DFT results

Calculations on a neutral P-site vacancy in enargite-type Cu$_{3}$PSe$_{4}$ (32-atom cell, from the pure elements) with DFT-r2SCAN yield an E$_{f}$ of 1.98 eV.
With rev-vdW-DF2, we obtain for a sheet of BN in P-6m2 (5 layers) (remark: doubtful: two programs disagree under rev-vdW-DF2) a conduction-band effective mass of 0.54 m_0.
With DFT-r2SCAN, we obtain for a neutral Mo-site vacancy (next to 1 Ge and 9 Si) in orthorhombic Mo$_{3}$GeSi$_{5}$ in No. 42 (27-atom cell) (remark: doubtful: the average over energy may be far from the value at the Fermi level itself, and can even change the other way) an electronic DOS in a window of about ±0.4 eV centered on the Fermi energy of 0.138 states/eV per atom.
Calculations on chalcopyrite CdSiAs2 in I-42d with HSE06@PBE yield a calculated direct gap E$_{g}$,dir of 1.028 eV. In experiments on CdSiAs2 (I-42d), the band gap is 1.55 eV (chalcopyrite).
With DFT-PBEsol, we obtain for a substitutional Ni impurity at the Pt site in orthorhombic PtCuAsS$_{2}$ in No. 36 (1 in 6) a lattice constant a of 3.728 Å, a cell parameter along the b axis of 15.62 Å, a unit-cell parameter c of 5.805 Å, a ⟨d$_{NN}$⟩ (dopant site, 6-fold coordination) of 2.352 Å and a relative change in mean atomic volume of -1.405 %.
Calculations on triclinic SnHfSi$_{2}$O$_{8}$ in No. 2 with DFT-PBEsol yield a calculated bandgap energy of 2.55 eV.
With DFT-PBE, we obtain for a substitutional Pb impurity at the Sn site in cubic Ba$_{2}$TiSnO$_{6}$ in No. 225 (1 in 4) an energy of substitution of 2.70 eV.
With MACE-MPA-0 (machine-learned potential), we obtain for a substitutional Zr impurity at the Nb site in A15 Nb$_{3}$Ge (1 in 24) an energy of substitution of 0.02 eV.